DFT results

Formula; Symmetry; Case; Method; Calculated smallest direct gap [eV]
BiNaO2; P2_1/m; -; HSEsol; 2.777
GeO4Sn(001) surface; I4_1/a; 5.5-Å-thick slab; HSE06@PBE; 2.844